Calculated properties

Cu2AlInTe4 in I-4 by DFT-LDA -> ΔH$_{f}$ -0.25 eV atom⁻¹